Computed values

At the rVV10 level, Pt3NbS3Se5 (P3m1) shows a theoretical band gap of 0.0 eV.